r2SCAN-D4//ωB97X-D3(BJ) run on homogeneous gas-phase protolytic reaction between SiH(CH₃)₃ and HI producing SiHI(CH₃)₂ and CH₄ finished: reaction enthalpy at 298 K = -94.9 kJ/mol
rev-vdW-DF2//PBE0-D3(BJ) run on gas-phase reaction Al(iPr-amd)(C2H5)2 → Al(iPr-amd)(C2H5) + C2H5, iPr-amd: N,N'-diisopropylacetamidinate (remark: not checked against measurements) finished: reaction enthalpy at 298 K = 311.9 kJ/mol
ωB97M-V//PBE0-D3(BJ) run on gas-phase reaction SiH3N(C(CH3)(NCH(CH3)2))(CH(CH3)2) → SiHN(C(CH3)(NCH(CH3)2))(CH(CH3)2) + H2 (remark: not checked against measurements) finished: reaction enthalpy at 298 K = 103.4 kJ/mol
PBE0-D3(BJ) run on the gas-phase reaction Ge(vinyl)Cl3 → GeHCl3 + C2H2 (remark: not checked against measurements) finished: reaction enthalpy at 298 K = 199.8 kJ/mol, reaction entropy at 298 K and 1 bar = 137 J/(mol K)
ωB97M(2)//PBE0-D3(BJ) run on gas-phase reaction PH2(hmds) → PH + SiMe3(NHSiMe3), hmds: bis(trimethylsilyl)amido (remark: not checked against measurements) finished: reaction enthalpy at 298 K = 201.6 kJ/mol
PBE0-D3(BJ) run on gas-phase reaction WCl6 + H2O → WCl5(OH) + HCl (remark: not checked against measurements) finished: reaction enthalpy at 298 K = -4.0 kJ/mol, reaction entropy at 298 K and 1 bar = 24 J/(mol K)
PBE0-D3(BJ) run on gas-phase reaction SnMe(NMe2)3 + H2O → Sn(NMe2)3(OH) + CH4 (remark: not checked against measurements) finished: reaction enthalpy at 298 K = -38.8 kJ/mol, reaction entropy at 298 K and 1 bar = -2 J/(mol K)
ωB97M-V//ωB97X-D3(BJ) run on gas-phase reaction HfCpCl3 + Si(OH)(OSiH3)3 → HfCp(OH)Cl2 + SiCl(OSiH3)3, second reactant: a molecular model of a lone silanol; surface modeled: silica (remark: not checked against measurements) finished: reaction enthalpy at 298 K = 38.5 kJ/mol, Gibbs energy of reaction at 100 °C and 1 bar = 36.9 kJ/mol, Gibbs energy of reaction at 200 °C and 1 bar = 36.4 kJ/mol, Gibbs energy of reaction at 300 °C and 1 bar = 35.8 kJ/mol, Gibbs energy of reaction at 400 °C and 1 bar = 35.1 kJ/mol
optB88-vdW//PBE0-D3(BJ) run on gas-phase reaction CH3NCH2 → CH2N + CH3 finished: reaction enthalpy at 298 K = 296.9 kJ/mol
r2SCAN-D4//ωB97X-D3(BJ) run on homogeneous gas-phase protolytic reaction between NbF₅ and CH₃OH producing Nb(CH₃O)F₄ and HF (remark: the same calculation in ωB97M-V missed its lab check on transition metals' reaction enthalpies) finished: reaction enthalpy at 298 K = 7.4 kJ/mol
ωB97M-V//ωB97X-D3(BJ) run on gas-phase reaction Al(CH3CH(CH3)O)(CH3)2 + SiH(NH2)3 → AlH(CH3)2 + Si(NH2)3(OCH(CH3)2), second reactant: a molecular model of a hydride on nitride; surface modeled: silicon nitride (remark: not checked against measurements) finished: reaction enthalpy at 298 K = 20.2 kJ/mol, Gibbs energy of reaction at 100 °C and 1 bar = 24.3 kJ/mol, Gibbs energy of reaction at 200 °C and 1 bar = 25.2 kJ/mol, Gibbs energy of reaction at 300 °C and 1 bar = 26.0 kJ/mol, Gibbs energy of reaction at 400 °C and 1 bar = 26.8 kJ/mol
PBE0-D3(BJ) run on gas-phase reaction Ba(OMe)2 → BaH(OMe) + HCHO (remark: not checked against measurements) finished: reaction enthalpy at 298 K = 259.5 kJ/mol, reaction entropy at 298 K and 1 bar = 133 J/(mol K)